Calculated properties

an O vacancy with added H near the interface of amorphous Al2O3 on β-Ga2O3(-201), 1.1 Å into the amorphous Al2O3 from interface 1
functional: HISS
remark: one site in one model; shallow levels aren't counted; the passivant doesn't stay bonded at the defect; a nearby site is lower; a lower state of another sort isn't counted
stable charge with the Fermi level at the VBM of β-Ga2O3: 3 e
stable charge with the Fermi level at the CBM of β-Ga2O3: 1 e